Within r2SCAN+D3(BJ), chlorine substituting for selenium (ClSe) in Mo$_3$TaS$_7$Se (space group P3m1) (on 1 of 4 sublattice sites) is found to have a length of lattice vector a of 3.221 Å, a unit-cell edge length c of 24.65 Å, an average nearest-neighbor distance at the 3-coordinate dopant site of 2.493 Å and an atomic volume change ΔΩ/Ω$_0$ of -0.682 %.